DFT results

Calculations on IrCp(CO) adsorbed on Ir(211) with rev-vdW-DF2 yield a shortest bond from adsorbate Ir to surface Ir of 2.56 Å, a shortest bond from adsorbate C to surface Ir of 2.07 Å, a longest C-C bond length within the adsorbate of 1.49 Å, a longest Ir-C bond length within the adsorbate of 2.12 Å and a C-O bond length within the adsorbate of 1.18 Å.

With r2SCAN-D4//PBE0-D3(BJ), we obtain for the gas-phase reaction Cr(acac)3 + HF → CrF(acac)2 + Hacac (acac: acetylacetonato) (remark: not checked against measurements) a reaction enthalpy at 298 K of 80.3 kJ/mol.

With r2SCAN, we obtain for nitrogen incorporated in place of oxygen in an amorphous Ga-Zn-O network (Ga-to-Zn ratio of 1 to 5) (O site, d(Ga–O) = 1.80, 1.82 Å and d(Zn–O) = 1.96 Å in the defect-free cell) (remark: a learned potential made the glass; not checked against measurements, and a related check on crystals missed; one site in one model; includes a lasting rearrangement of the glass) a transition level above valence band (+1/-1) of 0.46 eV.

With rev-vdW-DF2, we obtain for NiCl* + H* → Ni* + HCl* on NiAl(110) (mixed Al/Ni termination) (remark: this method puts whole depositions too far uphill) a reaction energy (each species adsorbed separately) of 1.52 eV.

With RPBE ΔSCF on r2SCAN+rVV10 geometries, we obtain for a C atom (bonded to 2 H, C and Si) of intact adsorbed Si(nPr)Cl3 on adsorbate-free Mo(110) (surface coverage 0.89 nm⁻²) (remark: its lab check passed, but had no case like this; at best metastable, as a reacted form is lower) a core-level C 1s binding energy (from the Fermi level, calibrated to one measured line) of 284.84 eV.

Calculations on D019 Al3Y with r2SCAN (remark: not checked against measurements) yield a ballistic conductance per area (across the (0001) plane) of 0.566 ×10¹⁵ S/m², a ballistic conductance per area (across the (10-10) plane) of 0.309 ×10¹⁵ S/m², a ballistic conductance per area (across the (11-20) plane) of 0.318 ×10¹⁵ S/m², a ballistic conductance per area (across the (10-11) plane) of 0.486 ×10¹⁵ S/m² and a ballistic conductance per area (mean over all planes) of 0.417 ×10¹⁵ S/m².

Calculations on Ru(s) formation from Ru(CH2CHCHCH2)(CO)3(g) and 11 N2O(g) with 7 CO2(g), 3 H2(g) and 11 N2(g) as by-products with RPBE//rev-vdW-DF2 (remark: this method missed its lab check, putting depositions too far uphill) yield an electronic reaction energy of -26.96 eV, a reaction free energy with each gas at 1 bar (200 °C) of -33.69 eV, a reaction free energy with each gas at 1 bar (300 °C) of -34.89 eV and a reaction free energy with each gas at 1 bar (400 °C) of -36.11 eV.

Calculations on an isolated slab of 6 cation layers cleaved from bulk brookite TiO2 parallel to (001) ((a, b, c) = (9.2, 5.4, 5.1) Å for indexing, 2:1 F-for-O exchange on both faces, 2 O replaced per face per 50 Å² cell) with PBEsol on r2SCAN+rVV10 geometries (remark: not checked against measurements; these methods wrongly put other TiO2 phases below rutile) yield an energy relative to the bulk rutile (P42/mnm) phase and free HF and H2O at 0 K of -62.8 meV per cation and an energy of the crystal that it was cut from relative to the bulk rutile (P42/mnm) phase of -41.9 meV per cation.

Calculations on an O atom (neighbours Ga at 1.83 Å (which has 4 O), Ga at 1.92 Å (5 O), Zn at 1.93 Å (5 O)) in amorphous ternary oxide containing gallium and zinc in a mole ratio of 1 to 1 (undefected host, quenched structure no. 1) with r2SCAN ΔSCF (remark: not checked against measurements; a learned potential made the glass) yield a core-level O 1s binding-energy shift (relative to its element's mean in the defect-free film) of -0.26 eV.

Calculations on La4Pb3 [I-43d] (at the r2SCAN equilibrium geometry) with r2SCAN + Boltzmann transport with a constant mean free path (remark: this method missed its lab check; its Fermi surface is small, so slight doping could change this greatly; it has a gap, or nearly one, in some functional, so may be no metal; the mean Hall coefficient's sign depends on the scattering that is assumed; the bands' parts of the mean Hall coefficient nearly cancel, so unequal scattering could change even its sign) yield an ordinary weak-field Hall coefficient at 295 K (negative if electron-like) of -134 ×10⁻¹⁰ m³/C.

Calculations on the gas-phase reaction VBr4 → VBr3 + Br with r2SCAN-D4//PBE0-D3(BJ) (remark: the program warned about an electronic state) yield a bond dissociation enthalpy at 298 K of 275.3 kJ/mol.

Calculations on Pt adatom on Pt(111), ε_biax = −1.5% with RPBE (remark: not checked against measurements) yield a hopping diffusion barrier in the easiest direction of 0.292 eV.

With PBEsol, we obtain for the band of the antisymmetric C-H stretch of CH3 bonded to N (the lower in wavenumber of 2 such; 9 modes per cell) at the reacting site after the step Ge-H* + Hf(NMe2)4 → Ge-Hf(NMe2)3* + HNMe2 on (2×1)-reconstructed Ge(100) surface with each dimer atom capped by a single H (cell area 1.3 nm²) (remark: the product may have lower forms) a harmonic wavenumber (intensity-weighted mean) of 2915 cm-1.

Calculations on a Ca substitutional on In in AsIn (Δμ_i = 0 for all elements, relative to the elemental phases) with HSE06 (remark: not checked against measurements) yield a formation energy with Fermi level in mid gap of 0.06 eV, a most stable charge with Fermi level in mid gap of -1 e, a formation energy with Fermi level at valence band top (charge 0) of 0.15 eV and a formation energy with Fermi level at valence band top (charge -1) of 0.27 eV.

Calculations on a neutral Ne atom interacting with a neutral Tl atom in vacuum (lowest electronic state identified) with scalar-relativistic r2SCAN yield a highest occupied orbital energy (1.2 Å apart) of -3.23 eV, a highest occupied orbital energy (1.3 Å apart) of -2.96 eV, a highest occupied orbital energy (1.4 Å apart) of -2.81 eV, a highest occupied orbital energy (1.5 Å apart) of -2.73 eV, a highest occupied orbital energy (1.6 Å apart) of -2.69 eV and a highest occupied orbital energy (1.8 Å apart) of -2.68 eV.

With HSE06+D3(BJ), we obtain for an S vacancy near the interface of amorphous SiO2 on monolayer MoS2 (1.5 Å into the monolayer MoS2 from interface 1, total charge +1, reaction: H in the S vacancy → the vacancy + H on a nearby anion) (remark: one path at one site in one model; may include a change elsewhere in the stack; not checked against measurements) a forward barrier of 1.70 eV, a reverse barrier of 1.29 eV and a reaction energy (final less initial state) of 0.41 eV.